Simulation summary

Formula, Case, Method, Remark, Result
gas-phase reaction PtF5 → PtF4 + F, -, a collision-limit estimate on ωB97M(2)//PBE0-D3(BJ), not checked against measurements; spin-orbit coupling is treated only roughly, upper bound on log10(k∞/s⁻¹) at 200 °C 2.0; upper bound on log10(k∞/s⁻¹) at 300 °C 4.5; upper bound on log10(k∞/s⁻¹) at 400 °C 6.3
the gas-phase reaction PdMe2(PMe3)2 → PdMe(PMe3)2 + Me, -, a collision-limit estimate on PBE0-D3(BJ), not checked against measurements, upper bound on log10(k∞/s⁻¹) at 200 °C -5.1; upper bound on log10(k∞/s⁻¹) at 300 °C -0.9; upper bound on log10(k∞/s⁻¹) at 400 °C 2.1
gas-phase reaction [GeMe2]2 → 2 GeMe2, -, a collision-limit estimate on CCSD(T)//PBE0-D3(BJ), not checked against measurements; a structure keeps a stray imaginary mode, upper bound on log10(k∞/s⁻¹) at 200 °C 0.7; upper bound on log10(k∞/s⁻¹) at 300 °C 3.8; upper bound on log10(k∞/s⁻¹) at 400 °C 5.9
gas-phase reaction BI2 → BI + I, -, a collision-limit estimate on CCSD(T)//PBE0-D3(BJ), not checked against measurements, upper bound on log10(k∞/s⁻¹) at 200 °C -6.4; upper bound on log10(k∞/s⁻¹) at 300 °C -2.7; upper bound on log10(k∞/s⁻¹) at 400 °C 0.0
the gas-phase reaction Sb(NHMe)3 → Sb(NHMe)2 + NHMe, -, a collision-limit estimate on r²SCAN-D4//PBE0-D3(BJ), not checked against measurements, upper bound on log10(k∞/s⁻¹) at 200 °C -6.6; upper bound on log10(k∞/s⁻¹) at 300 °C -2.1; upper bound on log10(k∞/s⁻¹) at 400 °C 1.1
gas-phase reaction HfCl4(NH2Me) → HfCl4 + MeNH2, -, a collision-limit estimate on ωB97M(2)//PBE0-D3(BJ), not checked against measurements, upper bound on log10(k∞/s⁻¹) at 200 °C 5.5; upper bound on log10(k∞/s⁻¹) at 300 °C 7.6; upper bound on log10(k∞/s⁻¹) at 400 °C 9.1
the gas-phase reaction B(OSiMe3)3 → B(OSiMe3)2 + OSiMe3, -, a collision-limit estimate on ωB97M(2)//PBE0-D3(BJ), not checked against measurements, upper bound on log10(k∞/s⁻¹) at 200 °C -47.9; upper bound on log10(k∞/s⁻¹) at 300 °C -35.7; upper bound on log10(k∞/s⁻¹) at 400 °C -27.2
gas-phase reaction [WCl5]2 → 2 WCl5, -, a collision-limit estimate on PBE0-D3(BJ), not checked against measurements; a ground state's spin is unsure; spin-orbit coupling is treated only roughly, upper bound on log10(k∞/s⁻¹) at 200 °C 11.7; upper bound on log10(k∞/s⁻¹) at 300 °C 13.0
gas-phase reaction ScCp2(NH2) → ScCp2 + NH2, -, a collision-limit estimate on ωB97M(2)//PBE0-D3(BJ), not checked against measurements, upper bound on log10(k∞/s⁻¹) at 200 °C -25.6; upper bound on log10(k∞/s⁻¹) at 300 °C -17.9; upper bound on log10(k∞/s⁻¹) at 400 °C -12.6
the gas-phase reaction ZrCp(OEt)3 → ZrCp(OEt)2 + OEt, -, a collision-limit estimate on CCSD(T)//PBE0-D3(BJ), not checked against measurements, upper bound on log10(k∞/s⁻¹) at 200 °C -29.5; upper bound on log10(k∞/s⁻¹) at 300 °C -20.8; upper bound on log10(k∞/s⁻¹) at 400 °C -14.6
gas-phase reaction SbMe2(NHMe) → SbMe2 + NHMe, -, a collision-limit estimate on ωB97M(2)//PBE0-D3(BJ), not checked against measurements, upper bound on log10(k∞/s⁻¹) at 200 °C -9.1; upper bound on log10(k∞/s⁻¹) at 300 °C -4.3; upper bound on log10(k∞/s⁻¹) at 400 °C -0.9
gas-phase reaction Mg(OSiMe3)2 → Mg(OSiMe3) + OSiMe3, -, a collision-limit estimate on r²SCAN-D4//PBE0-D3(BJ), not checked against measurements, upper bound on log10(k∞/s⁻¹) at 200 °C -30.8; upper bound on log10(k∞/s⁻¹) at 300 °C -22.1; upper bound on log10(k∞/s⁻¹) at 400 °C -15.9
gas-phase reaction TaCl5(NCMe) → TaCl5 + MeCN, NCMe: acetonitrile, a collision-limit estimate on r²SCAN-D4//PBE0-D3(BJ), not checked against measurements, upper bound on log10(k∞/s⁻¹) at 200 °C 9.4; upper bound on log10(k∞/s⁻¹) at 300 °C 10.9; upper bound on log10(k∞/s⁻¹) at 400 °C 11.9
the gas-phase reaction Pd(tfac)2 → Pd(tfac) + tfac, tfac: trifluoroacetylacetonato, a collision-limit estimate on CCSD(T)//PBE0-D3(BJ), not checked against measurements, upper bound on log10(k∞/s⁻¹) at 200 °C -16.9; upper bound on log10(k∞/s⁻¹) at 300 °C -10.0; upper bound on log10(k∞/s⁻¹) at 400 °C -5.2
the gas-phase reaction MoOF4 → MoF4 + O, -, a collision-limit estimate on PBE0-D3(BJ), not checked against measurements, upper bound on log10(k∞/s⁻¹) at 200 °C -42.2; upper bound on log10(k∞/s⁻¹) at 300 °C -31.7; upper bound on log10(k∞/s⁻¹) at 400 °C -24.2
the gas-phase reaction Co(CO)2(NO)(SMe2) → Co(CO)(NO)(SMe2) + CO, -, a collision-limit estimate on r²SCAN-D4//PBE0-D3(BJ), not checked against measurements; the functionals disagree widely; the program warned about an electronic state, upper bound on log10(k∞/s⁻¹) at 200 °C -1.5; upper bound on log10(k∞/s⁻¹) at 300 °C 1.9; upper bound on log10(k∞/s⁻¹) at 400 °C 4.3
gas-phase reaction Ti(NMe2)3(OH) → Ti(NMe2)3 + OH, -, a collision-limit estimate on CCSD(T)//PBE0-D3(BJ), not checked against measurements, upper bound on log10(k∞/s⁻¹) at 200 °C -37.5; upper bound on log10(k∞/s⁻¹) at 300 °C -28.0; upper bound on log10(k∞/s⁻¹) at 400 °C -21.3
gas-phase reaction GaMe(NH2)2 → GaMe(NH2) + NH2, -, a collision-limit estimate on ωB97M(2)//PBE0-D3(BJ), not checked against measurements; a structure keeps a stray imaginary mode, upper bound on log10(k∞/s⁻¹) at 200 °C -24.6; upper bound on log10(k∞/s⁻¹) at 300 °C -17.2; upper bound on log10(k∞/s⁻¹) at 400 °C -12.0
gas-phase reaction WO(OiPr)4 → WO(OiPr)3 + OiPr, -, a collision-limit estimate on ωB97M(2)//PBE0-D3(BJ), not checked against measurements, upper bound on log10(k∞/s⁻¹) at 200 °C -21.3; upper bound on log10(k∞/s⁻¹) at 300 °C -13.9; upper bound on log10(k∞/s⁻¹) at 400 °C -8.7
gas-phase reaction SnCl2(PMe3) → SnCl2 + PMe3, -, a collision-limit estimate on PBE0-D3(BJ), not checked against measurements, upper bound on log10(k∞/s⁻¹) at 200 °C 5.2; upper bound on log10(k∞/s⁻¹) at 300 °C 7.5; upper bound on log10(k∞/s⁻¹) at 400 °C 9.0
the gas-phase reaction [GaI3]2 → 2 GaI3, -, a collision-limit estimate on ωB97M-V//PBE0-D3(BJ), not checked against measurements; at the collision or kT/h limit, upper bound on log10(k∞/s⁻¹) at 400 °C 13.1
gas-phase reaction SbH3 → SbH2 + H, -, a collision-limit estimate on r²SCAN-D4//PBE0-D3(BJ), not checked against measurements, upper bound on log10(k∞/s⁻¹) at 200 °C -13.1; upper bound on log10(k∞/s⁻¹) at 300 °C -7.9; upper bound on log10(k∞/s⁻¹) at 400 °C -4.2
gas-phase reaction SnMe2(OH)2 → SnMe2(OH) + OH, -, a collision-limit estimate on ωB97M-V//PBE0-D3(BJ), not checked against measurements, upper bound on log10(k∞/s⁻¹) at 200 °C -25.5; upper bound on log10(k∞/s⁻¹) at 300 °C -17.9; upper bound on log10(k∞/s⁻¹) at 400 °C -12.6
the gas-phase reaction BiH2Me → BiH2 + Me, -, a collision-limit estimate on CCSD(T)//PBE0-D3(BJ), not checked against measurements, upper bound on log10(k∞/s⁻¹) at 200 °C -5.0; upper bound on log10(k∞/s⁻¹) at 300 °C -1.1; upper bound on log10(k∞/s⁻¹) at 400 °C 1.7
the gas-phase reaction Pt(CO)3(PMe3) → Pt(CO)2(PMe3) + CO, -, a collision-limit estimate on r²SCAN-D4//PBE0-D3(BJ), not checked against measurements, upper bound on log10(k∞/s⁻¹) at 200 °C 8.9; upper bound on log10(k∞/s⁻¹) at 300 °C 10.6; upper bound on log10(k∞/s⁻¹) at 400 °C 11.8
gas-phase reaction LiCp → Li + Cp, -, a collision-limit estimate on r²SCAN-D4//PBE0-D3(BJ), not checked against measurements, upper bound on log10(k∞/s⁻¹) at 200 °C -19.8; upper bound on log10(k∞/s⁻¹) at 300 °C -13.2; upper bound on log10(k∞/s⁻¹) at 400 °C -8.6
gas-phase reaction SEt → S + Et, -, a collision-limit estimate on ωB97M(2)//PBE0-D3(BJ), not checked against measurements, upper bound on log10(k∞/s⁻¹) at 200 °C -16.1; upper bound on log10(k∞/s⁻¹) at 300 °C -10.2; upper bound on log10(k∞/s⁻¹) at 400 °C -6.2
the gas-phase reaction Zn(OH) → Zn + OH, -, a collision-limit estimate on r²SCAN-D4//PBE0-D3(BJ), not checked against measurements, upper bound on log10(k∞/s⁻¹) at 200 °C -6.5; upper bound on log10(k∞/s⁻¹) at 300 °C -2.8; upper bound on log10(k∞/s⁻¹) at 400 °C -0.1
gas-phase reaction BMe(NMe2)2 → B(NMe2)2 + Me, -, a collision-limit estimate on PBE0-D3(BJ), not checked against measurements, upper bound on log10(k∞/s⁻¹) at 200 °C -26.1; upper bound on log10(k∞/s⁻¹) at 300 °C -18.3; upper bound on log10(k∞/s⁻¹) at 400 °C -12.8
gas-phase reaction AlMe2(CF3) → AlMe2 + CF3, -, a collision-limit estimate on CCSD(T)//PBE0-D3(BJ), not checked against measurements, upper bound on log10(k∞/s⁻¹) at 200 °C -20.1; upper bound on log10(k∞/s⁻¹) at 300 °C -13.5; upper bound on log10(k∞/s⁻¹) at 400 °C -8.8
gas-phase reaction Zn(allyl)Cl → ZnCl + allyl, -, a collision-limit estimate on ωB97M(2)//PBE0-D3(BJ), not checked against measurements, upper bound on log10(k∞/s⁻¹) at 200 °C -9.8; upper bound on log10(k∞/s⁻¹) at 300 °C -5.0; upper bound on log10(k∞/s⁻¹) at 400 °C -1.6
the gas-phase reaction SnMe3(OPh) → SnMe3 + OPh, -, a collision-limit estimate on CCSD(T)//PBE0-D3(BJ), not checked against measurements, upper bound on log10(k∞/s⁻¹) at 200 °C -13.7; upper bound on log10(k∞/s⁻¹) at 300 °C -8.0; upper bound on log10(k∞/s⁻¹) at 400 °C -4.0